Computed values

crystal & symmetry & system & theory & surface energy per unit area [J/m^2] \\
\hline
tetragonal Cu3SiTe4(001) surface & I-42m, No. 121 & - & r2SCAN+rVV10 & 0.50 \\
rhombohedral Ga2CaSb2O7(11-20) surface & R32, No. 155 & - & DFT (r2SCAN) & 0.64 \\
chalcopyrite BeSiAs2(110) surface & I-42d, No. 122 & - & r2SCAN+rVV10 & 1.15 \\
Cu2TiAl & Fm-3m & (100) surface & DFT (r2SCAN) & 2.14 \\
Pm2YSi2 & P4/mbm & (100) surface & DFT (r2SCAN) & 1.25 \\
orthorhombic Ga2PbO4(111) surface & Ama2, No. 40 & - & DFT (r2SCAN) & 1.06 \\
C14 Be2V(21-30) surface & - & - & DFT (r2SCAN) & 3.07 \\
orthorhombic SnCu2Te3(011) surface & Imm2, No. 44 & - & r2SCAN+rVV10 & 0.49 \\
orthorhombic Fe2RbTe3(110) surface & Cmcm, No. 63 & - & DFT (r2SCAN) & 0.12 \\
rhombohedral Hf5Sc3N8(01-12) surface & R-3m, No. 166 & - & DFT (r2SCAN) & 1.60 \\
cubic Al2Ta3C(211) surface & P4_132, No. 213 & - & DFT (r2SCAN) & 2.69 \\
tetragonal Pd2SrSi2(102) surface & I4/mmm, No. 139 & - & DFT (r2SCAN) & 1.01 \\
Y2MgNi16 & R3m & (10-14) surface & DFT (r2SCAN) & 2.12 \\
tetragonal CaO2(001) surface & I4/mmm, No. 139 & - & DFT (r2SCAN) & 0.21 \\
hexagonal GaFeMn(10-12) surface & P6_3/mmc, No. 194 & - & DFT (r2SCAN) & 1.59 \\
tetragonal InCoTc(110) surface & I4mm, No. 107 & - & DFT (r2SCAN) & 1.51 \\